{"compound": "MoPt", "space_group": "Amm2", "method": "r2SCAN+rVV10", "calculated band gap [eV]": 0.00}